DFT results

crystal, space group, case, method, remark, result
PtCuAl4, C2/m, "neutral Pt-on-Al antisite (next to 1 Cu and 3 Pt), 36-atom cell", mBEEF, -, D(E) averaged from about 0.4 eV below to about 0.4 eV above E_F 0.346 states/eV per atom
Ir₂Sb₂SeS, P2₁, -, r²SCAN, -, mixing enthalpy with respect to P213 IrSbSe and P213 IrSbS 11.38 meV per atom
Sc₄RhNi₂(0001), R-3m, 21.6 Å thin film, vdW-DF-cx, doubtful: it includes the strain energy of another functional's geometry, γ_surf 1.19 J/m^2
VCr₂AlB₄, Pmmm, "tungsten substitutional on vanadium, 1-in-4 replacement", r²SCAN, -, lattice parameter a 2.948 Å; length of lattice vector b 2.960 Å; c-axis lattice parameter 8.083 Å; mean distance between the dopant and its 12 nearest neighbours 2.319 Å; change in cell volume per atom 1.228 %
Cd₃Zn₂Te₄Se, Cm, -, WC, -, effective mass of electrons 0.06 m_0
AuZn₄Ga, P4/mmm, "germanium substitutional on gallium, 1-in-4 replacement", HISS, -, D(E) averaged from about 0.4 eV below to about 0.4 eV above E_F 0.185 states/eV per atom
Sc₃TiIr₄(110), P4/mmm, 6.6 Å thin film, r2SCAN+SOC, -, computed electronic band gap 0.00 eV
HfSnS₄, P-3m1, "aluminum substitutional on tin, x_Al = 25%", TASK, "doubtful: the moment doesn't fit the electron count, so bands are partly filled on this k-mesh", total magnetic moment per cell 0.513 Bohr magnetons; largest on-site spin moment 0.156 Bohr magnetons
V₄Co₅RhPt₂, Cm, -, optPBE-vdW, -, computed electronic band gap 0.00 eV
Nb₂MoSi, P4₂/mmc, -, optB88-vdW, doubtful: it includes the strain energy of another functional's geometry, heat of formation -0.31 eV/atom
Ba₂AuO₂Cl, R-3m, "neutral barium vacancy, 42 atoms per supercell, pure elements as reference", LDA, doubtful: it includes the strain energy of another functional's geometry, formation energy 7.31 eV
Fe₈Pt, I4/mmm, -, MEAM (force field), -, elastic constant C44 128.8 GPa; VRH Poisson's ratio 0.326; longitudinal wave speed c_L in a polycrystal 5.294 km/s; transverse wave speed c_T in a polycrystalline solid 2.690 km/s; θ_D^el 390.9 K
RaB₂SnO₆, R-3, "neutral native boron interstitial, 40 atoms/cell", HSE06, doubtful: the cell's symmetry or starting geometry may have kept it from a lower structure, computed highest occupied to lowest unoccupied eigenvalue gap 1.419 eV
HfZr2S6, P-31m, "sheet, 3 layers", r2SCAN+D3(BJ), -, conduction band minimum below the vacuum level 5.27 eV
CdHg2ZnTe4, R3m, "neutral Hg-on-Zn antisite, 32-atom cell", HSE06, -, computed widest DOS gap near the Fermi level E_F 0.521 eV; computed highest occupied to lowest unoccupied eigenvalue gap 0.521 eV
SrCr₂As₂, I4/mmm, "neutral native chromium interstitial, 25 atoms/cell", r²SCAN, not the ground state; doubtful, largest atomic shift in the host crystal 0.704 Å